Simulation summary

bare anatase TiO2(101), surface Ti atom (bonded to 5 O, and to F of the adsorbate; 0.9 Å below the adsorbate-free surface's top heavy atom) beside intact adsorbed octafluorocyclobutane, coverage 0.86 per nm² / r2SCAN ΔSCF on r2SCAN+rVV10 geometries (remark: its lab check passed, but had no case like this; its calibration, in a metal, may not carry over; less sure for a transition metal in a compound) / Ti 2p3/2 BE (vs. E_vac of the adsorbate-free surface, one-point calibration to experiment): 463.32 eV